Simulation summary

CrMnNi$_2$ (space group I4/mmm, tetragonal) / r2SCAN / interband ε$_2$ at 0.5 eV 42 / interband ε$_2$ at 0.75 eV 30 / interband ε$_2$ at 1 eV 30 / interband ε$_2$ at 1.25 eV 32 / interband ε$_2$ at 1.5 eV 34 / interband ε$_2$ at 2 eV 52
Ni$_5$CuGe$_2$ (space group Pbam, orthorhombic) / r2SCAN / interband ε$_2$ at 0.5 eV 17 / interband ε$_2$ at 0.75 eV 31 / interband ε$_2$ at 1 eV 64 / interband ε$_2$ at 1.25 eV 67 / interband ε$_2$ at 1.5 eV 45 / interband ε$_2$ at 2 eV 20
BaAuIn$_2$Sn (space group I4mm, tetragonal) / r2SCAN / interband ε$_2$ at 3 eV 12 / interband ε$_2$ at 5 eV 4.6
CaRhP (space group I4$_1$md, tetragonal) / r2SCAN / interband ε$_2$ at 3 eV 7.6 / interband ε$_2$ at 5 eV 4.4
Mg$_2$Zn$_2$In (space group P4/mbm, tetragonal) / r2SCAN / interband ε$_2$ at 3 eV 11 / interband ε$_2$ at 5 eV 1.7
Y$_2$NiIr$_3$P$_4$ (space group P-4m2, tetragonal) / r2SCAN / interband ε$_2$ at 3 eV 11 / interband ε$_2$ at 5 eV 8.4
SrNiPdGe$_2$ (space group I-4m2, tetragonal) / r2SCAN / interband ε$_2$ at 3 eV 12 / interband ε$_2$ at 5 eV 6.2
Ti$_4$CrMn$_5$ (space group P4/mmm, tetragonal) / r2SCAN / interband ε$_2$ at 3 eV 17 / interband ε$_2$ at 5 eV 10
MoNi4Pd3 (space group I4/mmm) / r2SCAN / interband ε$_2$ at 0.5 eV 127 / interband ε$_2$ at 0.75 eV 104 / interband ε$_2$ at 1 eV 88 / interband ε$_2$ at 1.25 eV 62 / interband ε$_2$ at 1.5 eV 41 / interband ε$_2$ at 2 eV 35
AuZn$_4$Ga (space group Imma, orthorhombic) / r2SCAN / interband ε$_2$ at 3 eV 15 / interband ε$_2$ at 5 eV 2.8
Ca$_3$Pd$_3$Ge (space group Cmcm, orthorhombic) / r2SCAN / interband ε$_2$ at 0.5 eV 84 / interband ε$_2$ at 0.75 eV 52 / interband ε$_2$ at 1 eV 32 / interband ε$_2$ at 1.25 eV 22 / interband ε$_2$ at 1.5 eV 17 / interband ε$_2$ at 2 eV 8.9
SrHfRh (space group P4/nmm, tetragonal) / r2SCAN / interband ε$_2$ at 3 eV 9.6 / interband ε$_2$ at 5 eV 5.7
Sc4AsPTe2 (space group P2/m) / r2SCAN / interband ε$_2$ at 0.5 eV 6.0 / interband ε$_2$ at 0.75 eV 3.3 / interband ε$_2$ at 1 eV 2.2 / interband ε$_2$ at 1.25 eV 4.2 / interband ε$_2$ at 1.5 eV 9.4 / interband ε$_2$ at 2 eV 8.7
La$_2$Cu$_2$P$_3$ (space group C2/m, monoclinic) / r2SCAN / interband ε$_2$ at 0.5 eV 5.7 / interband ε$_2$ at 0.75 eV 11 / interband ε$_2$ at 1 eV 11 / interband ε$_2$ at 1.25 eV 15 / interband ε$_2$ at 1.5 eV 14 / interband ε$_2$ at 2 eV 13
Y$_3$Mg$_2$RhIr$_2$Zn (space group Amm2, orthorhombic) / r2SCAN / interband ε$_2$ at 0.5 eV 42 / interband ε$_2$ at 0.75 eV 40 / interband ε$_2$ at 1 eV 37 / interband ε$_2$ at 1.25 eV 40 / interband ε$_2$ at 1.5 eV 32 / interband ε$_2$ at 2 eV 19
MnRhAs$_2$ (space group P-3m1, trigonal) / r2SCAN / interband ε$_2$ at 3 eV 12 / interband ε$_2$ at 5 eV 8.9